First-principles data

[optB88-vdW] Co1 In2 Zr6 (P-62m, hexagonal), Hf dopant on a Zr site (13-fold site), 1 in 18 (remark: doubtful: it includes the strain energy of another functional's geometry): ΔE_sub = 0.17 eV
[r2SCAN] Co6 Ge6 Sc1 (10-11) (P6/mmm, hexagonal), 3.8 Å film: surface energy per unit area = 1.54 J/m2
[r2SCAN] Cr1 Mo2 N4 W1 (11-20) (P-6m2, hexagonal), 4.2 Å film: calculated VBM–CBM gap = 0.00 eV
[MACE-MPA-0 (machine-learned potential)] TaP (tantalum phosphide) (I41md, tetragonal), neutral interstitial Al atom, 36-atom cell, P-rich: formation energy = 2.74 eV
[HSE06] Ca1 Hf4 Zn5 (1 1 0) (P4/mmm, tetragonal), 7.0 Å film (remark: doubtful: it includes the strain energy of another functional's geometry): surface energy per unit area = 1.51 J/m2
[optB88-vdW] HfZrTi2N4 (R-3m): D(E) averaged from about 0.4 eV below to about 0.4 eV above E_F = 0.400 states/eV per atom
[LDA] As2 Li4 Sr1 (11-20) (R-3m, rhombohedral), 6.6 Å film: ionization potential = 4.05 eV
[HSE06+D3(BJ)] Br2 Ca3 Cu2 O4 (I4/mmm, tetragonal): calculated VBM–CBM gap = 0.00 eV